Within HSE06 on r²SCAN geometries, the O atom (of those within 4 Å) whose 1s level changes most at an O vacancy holding two H (charge 0) in amorphous In-Ga oxide (In:Ga = 1:1) (remark: such values missed their lab check; a learned potential made the glass; some sites include a lasting rearrangement of the glass) is found to have a mean absolute nuclear quadrupole coupling constant C_Q of oxygen-17 across 4 sites of 3.59 MHz, a smallest absolute ¹⁷O NQCC (C_Q) of 4 oxygen sites of 3.01 MHz, a highest absolute value of C_Q(¹⁷O) across 4 sites of 4.14 MHz and a standard deviation (1σ) of the magnitude of the ¹⁷O quadrupolar coupling constant C_Q over 4 sites of 0.61 MHz.

Within LAK on r²SCAN geometries, the O atom (of those within 4 Å) whose 1s level changes most at interstitial H (charge -1) in amorphous Ga2O3 (remark: such values missed their lab check; a learned potential made the glass; some sites aren't minima in HSE06; some sites include a lasting rearrangement of the glass; most sites probably have a lower form) is found to have a mean absolute nuclear quadrupole coupling constant C_Q of oxygen-17 across 16 sites of 4.23 MHz, a smallest absolute ¹⁷O NQCC (C_Q) of 16 oxygen sites of 2.22 MHz, a highest absolute value of C_Q(¹⁷O) across 16 sites of 5.84 MHz and a standard deviation (1σ) of the magnitude of the ¹⁷O quadrupolar coupling constant C_Q over 16 sites of 0.99 MHz.

Within HSE06 on r²SCAN geometries, the O atom (of those within 4 Å) whose 1s level changes most at an O vacancy holding two H (charge 0) in amorphous In-Ga-Zn oxide (In:Ga:Zn = 4:2:3) (remark: such values missed their lab check; a learned potential made the glass) is found to have a mean absolute nuclear quadrupole coupling constant C_Q of oxygen-17 across 5 sites of 3.42 MHz, a smallest absolute ¹⁷O NQCC (C_Q) of 5 oxygen sites of 1.69 MHz, a highest absolute value of C_Q(¹⁷O) across 5 sites of 5.65 MHz and a standard deviation (1σ) of the magnitude of the ¹⁷O quadrupolar coupling constant C_Q over 5 sites of 1.83 MHz.

Within DFT (r2SCAN), the O atom (of those within 4 Å) whose 1s level changes most at an O vacancy (charge +2) in amorphous gallium zinc oxide with an atomic Ga:Zn ratio of 1:2 (remark: such values missed their lab check; a learned potential made the glass; most sites include a lasting rearrangement of the glass) is found to have a mean absolute nuclear quadrupole coupling constant C_Q of oxygen-17 across 7 sites of 3.53 MHz, a smallest absolute ¹⁷O NQCC (C_Q) of 7 oxygen sites of 2.40 MHz, a highest absolute value of C_Q(¹⁷O) across 7 sites of 5.36 MHz and a standard deviation (1σ) of the magnitude of the ¹⁷O quadrupolar coupling constant C_Q over 7 sites of 1.31 MHz.

The O atom (of those within 4 Å) whose 1s level changes most at an O vacancy (charge +2) in amorphous 5:1:6 indium-gallium-zinc oxide was studied in LAK on r²SCAN geometries (remark: such values missed their lab check; a learned potential made the glass; some sites aren't minima in HSE06; some sites include a lasting rearrangement of the glass), where its mean absolute nuclear quadrupole coupling constant C_Q of oxygen-17 across 16 sites equals 3.33 MHz, its smallest absolute ¹⁷O NQCC (C_Q) of 16 oxygen sites equals 0.99 MHz, its highest absolute value of C_Q(¹⁷O) across 16 sites equals 5.29 MHz and its standard deviation (1σ) of the magnitude of the ¹⁷O quadrupolar coupling constant C_Q over 16 sites equals 1.32 MHz.

A hydroxyl's O at interstitial H (charge +1) in amorphous 4:1:1 indium-gallium-zinc oxide was studied in HSE06 on r²SCAN geometries (remark: such values missed their lab check; a learned potential made the glass; some sites aren't minima in HSE06; some sites include a lasting rearrangement of the glass), where its size of the quadrupole coupling C_Q of ¹⁷O (mean over the 5 sites where it's bonded to 3 In) equals 5.08 MHz.

The O atom (of those within 4 Å) whose 1s level changes most at an O vacancy (charge +2) in low-density a-InGaZnO4 (ρ = 4.75 g/cm³) was studied in LAK on r²SCAN geometries (remark: such values missed their lab check; a learned potential made the glass; some sites aren't minima in HSE06; some sites include a lasting rearrangement of the glass), where its average magnitude of C_Q = e²qQ/h for ¹⁷O over the 3 sites with a bonding environment of 3 In and 1 Zn equals 3.40 MHz, its average magnitude of C_Q = e²qQ/h for ¹⁷O over the 4 sites with a bonding environment of 1 In and 2 Ga equals 5.44 MHz and its size of the quadrupole coupling C_Q of ¹⁷O (mean over the 5 sites where it's bonded to 1 In, 1 Ga and 1 Zn) equals 4.97 MHz.

Within LAK on r²SCAN geometries, the O atom (of those within 4 Å) whose 1s level changes most at interstitial H (charge -1) in amorphous In-Ga-Zn oxide (In:Ga:Zn = 2:1:2) (remark: such values missed their lab check; a learned potential made the glass; some sites aren't minima in HSE06; some sites include a lasting rearrangement of the glass; most sites probably have a lower form) is found to have an average magnitude of C_Q = e²qQ/h for ¹⁷O over the 3 sites with a bonding environment of 1 In and 3 Zn of 2.82 MHz.

Within HSE06 on r²SCAN geometries, a hydroxyl's O at an O vacancy holding two H (charge +2) in amorphous In-Ga-Zn oxide (In:Ga:Zn = 10:1:1) (remark: such values missed their lab check; a learned potential made the glass) is found to have a mean absolute nuclear quadrupole coupling constant C_Q of oxygen-17 across 4 sites of 5.19 MHz, a smallest absolute ¹⁷O NQCC (C_Q) of 4 oxygen sites of 2.42 MHz, a highest absolute value of C_Q(¹⁷O) across 4 sites of 6.87 MHz and a standard deviation (1σ) of the magnitude of the ¹⁷O quadrupolar coupling constant C_Q over 4 sites of 2.00 MHz.

Within DFT (r2SCAN), the O atom (of those within 4 Å) whose 1s level changes most at interstitial H (charge -1) in amorphous indium zinc oxide with an atomic In:Zn ratio of 1:1 (remark: such values missed their lab check; a learned potential made the glass; some sites may ionize in a larger cell; some sites include a lasting rearrangement of the glass; most sites probably have a lower form) is found to have an average magnitude of C_Q = e²qQ/h for ¹⁷O over the 3 sites with a bonding environment of 3 In and 1 Zn of 2.82 MHz.

Within HSE06 on r²SCAN geometries, the O atom (of those within 4 Å) whose 1s level changes most at an O vacancy holding one H (charge -1; with two electrons trapped on metals) in amorphous gallium zinc oxide with an atomic Ga:Zn ratio of 5:1 (remark: such values missed their lab check; a learned potential made the glass; most sites are probably less stable than at charge +1) is found to have a mean absolute nuclear quadrupole coupling constant C_Q of oxygen-17 across 6 sites of 4.64 MHz, a smallest absolute ¹⁷O NQCC (C_Q) of 6 oxygen sites of 2.17 MHz, a highest absolute value of C_Q(¹⁷O) across 6 sites of 5.99 MHz and a standard deviation (1σ) of the magnitude of the ¹⁷O quadrupolar coupling constant C_Q over 6 sites of 1.38 MHz.

Within LAK on r²SCAN geometries, the O atom (of those within 4 Å) whose 1s level changes most at interstitial H (charge -1) in amorphous 1:3:6 indium-gallium-zinc oxide (remark: such values missed their lab check; a learned potential made the glass; some sites include a lasting rearrangement of the glass; most sites probably have a lower form) is found to have an average magnitude of C_Q = e²qQ/h for ¹⁷O over the 3 sites with a bonding environment of 1 Ga and 3 Zn of 2.55 MHz.

The O atom (of those within 4 Å) whose 1s level changes most at an O vacancy holding one H (charge +1) in amorphous 2:1:1 indium-gallium-zinc oxide was studied in LAK on r²SCAN geometries (remark: such values missed their lab check; a learned potential made the glass; some sites include a lasting rearrangement of the glass), where its mean absolute nuclear quadrupole coupling constant C_Q of oxygen-17 across 20 sites equals 2.89 MHz, its smallest absolute ¹⁷O NQCC (C_Q) of 20 oxygen sites equals 0.56 MHz, its highest absolute value of C_Q(¹⁷O) across 20 sites equals 5.73 MHz, its standard deviation (1σ) of the magnitude of the ¹⁷O quadrupolar coupling constant C_Q over 20 sites equals 1.33 MHz, its size of the quadrupole coupling C_Q of ¹⁷O (mean over the 4 sites where it's bonded to 2 In, 1 Ga and 1 Zn) equals 2.60 MHz and its average magnitude of C_Q = e²qQ/h for ¹⁷O over the 3 sites with a bonding environment of 2 In and 2 Zn equals 1.39 MHz.

The O atom (of those within 4 Å) whose 1s level changes most at interstitial H (charge -1) in amorphous indium zinc oxide with an atomic In:Zn ratio of 1:5 was studied in HSE06 on r²SCAN geometries (remark: such values missed their lab check; a learned potential made the glass; most sites probably have a lower form), where its mean absolute nuclear quadrupole coupling constant C_Q of oxygen-17 across 8 sites equals 3.09 MHz, its smallest absolute ¹⁷O NQCC (C_Q) of 8 oxygen sites equals 2.00 MHz, its highest absolute value of C_Q(¹⁷O) across 8 sites equals 5.74 MHz and its standard deviation (1σ) of the magnitude of the ¹⁷O quadrupolar coupling constant C_Q over 8 sites equals 1.21 MHz.

Within LAK on r²SCAN geometries, the O atom (of those within 4 Å) whose 1s level changes most at interstitial H (charge -1) in amorphous 3:1:1 indium-gallium-zinc oxide (remark: such values missed their lab check; a learned potential made the glass; most sites include a lasting rearrangement of the glass; most sites probably have a lower form) is found to have a mean absolute nuclear quadrupole coupling constant C_Q of oxygen-17 across 16 sites of 3.57 MHz, a smallest absolute ¹⁷O NQCC (C_Q) of 16 oxygen sites of 1.99 MHz, a highest absolute value of C_Q(¹⁷O) across 16 sites of 4.69 MHz and a standard deviation (1σ) of the magnitude of the ¹⁷O quadrupolar coupling constant C_Q over 16 sites of 0.96 MHz.

Within LAK on r²SCAN geometries, the O atom (of those within 4 Å) whose 1s level changes most at interstitial H (charge -1) in amorphous 2:2:1 indium-gallium-zinc oxide (remark: such values missed their lab check; a learned potential made the glass; some sites aren't minima in HSE06; some sites include a lasting rearrangement of the glass; most sites probably have a lower form) is found to have a mean absolute nuclear quadrupole coupling constant C_Q of oxygen-17 across 32 sites of 3.79 MHz, a smallest absolute ¹⁷O NQCC (C_Q) of 32 oxygen sites of 1.23 MHz, a highest absolute value of C_Q(¹⁷O) across 32 sites of 5.79 MHz, a standard deviation (1σ) of the magnitude of the ¹⁷O quadrupolar coupling constant C_Q over 32 sites of 1.33 MHz, an average magnitude of C_Q = e²qQ/h for ¹⁷O over the 3 sites with a bonding environment of 2 In and 1 Ga of 4.61 MHz and a size of the quadrupole coupling C_Q of ¹⁷O (mean over the 3 sites where it's bonded to 3 In) of 4.61 MHz.